HSE06-D3(BJ)//r2SCAN+rVV10 run on clean silicon (001) 2×1 surface with SB steps of the rebonded type, reaction AsH3(g) → AsH2* + H* (dissociative adsorption) at two neighbouring rebonded atoms at a step's foot (bare Si and bare Si), 4.73 nm² cell (remark: not checked against measurements; the steps were kept buckled, though a level form with spins is lower in some methods) finished: reactant adsorption energy (negative if bound) = -0.59 eV
HSE06-D3(BJ)//r2SCAN+rVV10 with a ωB97M-V cluster correction run on hydroxylated (101) surface of α-cristobalite SiO2, 4.9 OH nm⁻², all single silanols, reaction O-MoCl4* + H2 → O-MoHCl3* + HCl (co-reactant's ligand exchange; following O-H* + MoCl5 → O-MoCl4* + HCl; the grafted Mo is bonded to one O of the surface), 1.63 nm² cell (remark: not checked against measurements) finished: reactant adsorption energy (negative if bound) = -0.08 eV, overall reaction energy, from separated reactants to separated products = 0.60 eV, pre-desorption reaction energy, from separated reactants to adsorbed products = 0.32 eV, product desorption energy = 0.29 eV